Calculated properties

formula, functional, remark, activation barrier from the adsorbed reactant [eV]
Mo(PF)_ads → Mo_ads + PF_ads on molybdenum (110), rev-vdW-DF2, this method missed its lab check, 0.76
the reaction CHCHCCHCHC* → CCHCHCCHC* + H* on Ru(10-11), rev-vdW-DF2, this method missed its lab check, 0.45